Calculated properties

Compound & Symmetry & Functional & Remark & Result \\
\hline
Hf$_4$NbIr$_3$ & I4/mmm, tetragonal & DFT (r2SCAN) & - & average imaginary part of the interband relative permittivity (800–2500 nm) 48 \\
Sr$_2$Pt$_5$Zn$_5$ & Pmmm, orthorhombic & DFT (r2SCAN) & - & maximum ρλ over the transport axes 27.1 ×10⁻¹⁶ Ω m² \\
La$_4$In$_5$S$_{13}$ & Pbam, orthorhombic & DFT (r2SCAN) & - & number of electrons in occupied 5d states per La atom 1.7; number of electrons in occupied 4f states per La atom 0.2; occupied La 4f band center relative to the Fermi level -3.22 eV; number of electrons in occupied 5s states per In atom 1.0; occupied In 5s band center relative to the Fermi level -7.32 eV; number of electrons in occupied 5p states per In atom 1.5 \\
YMg$_4$Au & P-62m, hexagonal & DFT (r2SCAN) & - & ħω_p 3.51 eV; v$_F$,rms 4.18 ×10⁵ m/s; electrical resistivity times electron MFP 18.8 ×10⁻¹⁶ Ω m²; plasma frequency along the direction where it is lowest 2.92 eV; maximum plasma energy ħω_p 4.46 eV; electrical resistivity times electron mean free path (ρ·λ) for transport along the best axis 11.9 ×10⁻¹⁶ Ω m² \\
Rb$_2$MnF$_5$ & P4/mmm, tetragonal & hybrid DFT (HSE06) & - & theoretical band gap 4.10 eV \\
ordered Mg$_{0.5}$Zn$_{2.5}$Ti$_2$ & P4/mmm, tetragonal & DFT (r2SCAN) & - & R at λ = 450 nm 56 %; R at λ = 550 nm 51 %; R at λ = 633 nm 54 %; R at λ = 650 nm 55 % \\
CaV$_2$O$_4$ & P1, triclinic & r2SCAN+U & - & ΔE$_f$ -2.70 eV/atom \\
Ca2RuCu3Ga4 & P-4m2 & DFT (r2SCAN) & - & ΔE$_f$ -0.36 eV/atom \\
ZrPS & P4/nmm, tetragonal & DFT (r2SCAN) & - & minimum P–P interatomic distance 2.56 Å; nearest-neighbour Zr–P distance 2.70 Å; nearest-neighbour Zr–S distance 2.72 Å \\
Ba$_3$Cu$_2$Sb$_4$ & C2/m, monoclinic & r2SCAN+rVV10 & - & single-crystal elastic constant C46 2.0 GPa \\
ordered LaRh$_2$As$_{0.5}$P$_{1.5}$ & P-4m2, tetragonal & DFT (r2SCAN) & - & nearest-neighbour Rh–P distance 2.40 Å; nearest-neighbour Rh–As distance 2.41 Å; nearest-neighbour La–As distance 3.18 Å \\
Na$_2$AgF$_4$ & P2$_1$/c, monoclinic & DFT (r2SCAN) & - & electric field gradient (EFG) V$_{zz}$ at sodium nuclei 0.53 ×10²¹ V/m²; η of the EFG at Na 0.91; magnitude of C$_Q$(Na) 1.34 MHz; position of the highest-frequency peak in the sodium NQR spectrum 0.758 MHz; electric field gradient (EFG) V$_{zz}$ at silver nuclei -7.08 ×10²¹ V/m²; η of the EFG at Ag 0.17 \\
Cu$_3$HfS$_4$ & Amm2, orthorhombic & DFT (r2SCAN) & - & atomic volume 17.9 A^3/atom \\
K$_2$TiH$_2$F$_8$ & P2$_1$/c, monoclinic & DFT (r2SCAN) & - & electron effective mass for density of states calculations 47 m0; effective density of states in the conduction band at 300 K 8.2e+21 per cm³; ΔE to next CB 0.00 eV; valence-band density-of-states effective mass 31 m0; effective density of states at the valence band edge at 300 K 4.4e+21 per cm³; valence-band separation E$_{v1}$ − E$_{v2}$ 0.00 eV \\
Bi$_4$SbS$_7$ & Cm, monoclinic & r2SCAN+rVV10 & - & electronic density of states N(E$_F$) with SO coupling 0.26 per eV per atom \\
TlBaAsS$_4$ & P2$_1$/m, monoclinic & r2SCAN+rVV10 shifted to the HSE06 gap & - & 589 nm refractive index along an indicatrix axis inclined at 34° to a 2.44; refractive index at 589 nm for light polarized along b 2.47; RI at 589 nm (16° from the c axis) 2.55 \\
Ca$_3$Ag$_2$Zn & Cmmm, orthorhombic & DFT (r2SCAN) & metallic, and in good metals electrons carry most of the heat & κ$_e$ (Wiedemann–Franz, 300 K) 51 W/(m·K); B/G 2.48; speed of sound (longitudinal) 3.68 km/s; transverse elastic wave velocity v$_t$ 1.88 km/s; average sound velocity 2.11 km/s; Debye characteristic temperature 215 K; κ$_{min}$ 0.49 W/(m·K) \\
Sc$_3$Mg$_5$ & Im-3m, cubic & DFT (r2SCAN) & - & theoretical band gap 0.00 eV \\
Y6Al2C & Fm-3m & DFT (r2SCAN) & - & Fermi-level density of states 0.76 per eV per atom \\
Y$_2$TiIr$_4$Ga$_3$ & P-4m2, tetragonal & DFT (r2SCAN) & - & maximum ρλ over the transport axes 36.8 ×10⁻¹⁶ Ω m² \\
SrV$_3$O$_9$ & C222$_1$, orthorhombic & DFT (r2SCAN) & - & depth of the other spin channel's band edge below the valence band maximum 0.08 eV; E$_{CBM}$(opposite spin) − E$_{CBM}$ 2.53 eV \\
Mg$_3$Pd$_2$Ag$_3$ & P-62m, hexagonal & DFT (r2SCAN) & - & ⟨V$_{Bader}$⟩(Mg) 5.9 Å³; ⟨V$_{Bader}$⟩(Pd) 25.6 Å³; ⟨V$_{Bader}$⟩(Ag) 22.8 Å³ \\
HfNiPtIn & F-43m, cubic & DFT (r2SCAN) & - & ⟨V$_{Bader}$⟩(Hf) 13.1 Å³; ⟨V$_{Bader}$⟩(Ni) 14.8 Å³; ⟨V$_{Bader}$⟩(Pt) 22.3 Å³; ⟨V$_{Bader}$⟩(In) 16.1 Å³ \\
Rb$_3$SiPo$_3$ & C2/m, monoclinic & r2SCAN+rVV10 & - & electric field gradient (EFG) V$_{zz}$ at silicon nuclei -2.08 ×10²¹ V/m²; η of the EFG at Si 0.02 \\